transition-state theory on optB88-vdW//r²SCAN+rVV10 (no better than guessing on published processes) gives the initial uptake of SiCl4 with no inhibitor on bare Si0.5Ge0.5(100), with buckled dimers (p(2×2)) versus amorphous SiO2 with 4.1 OH per nm² (partial pressure of the precursor: 10 Pa) (remark: r2SCAN+rVV10 missed its lab check on sticking probabilities; first steps on ideal surfaces, not a film's selectivity; one patch of a glass that a learned potential made; the reference surface relaxed to a lower form; the slab has a lower form; this approach missed its lab check on selectivity; uptake on bare SiGe is rough) a log10 of the uptake rate on bare SiGe over that on SiO2 (500 °C) of 3.8.